DFT results

Ti-site Ag in amorphous Ti42C17N41, averaged over sites | PBEsol on r2SCAN geometries (remark: not checked against measurements; a learned potential made the glass; only 1 site gave a value; sites were chosen for an easy hop of the host's atom) | jump barrier into an adjacent titanium vacancy 0.28 eV
Ti-site Na in amorphous Ti42C17N41, averaged over sites | PBEsol on r2SCAN geometries (remark: not checked against measurements; a learned potential made the glass; only 1 site gave a value; sites were chosen for an easy hop of the host's atom) | jump barrier into an adjacent titanium vacancy 1.04 eV | ΔEa vs Ti self-diffusion, vacancy hop (barrier difference − binding) -0.56 eV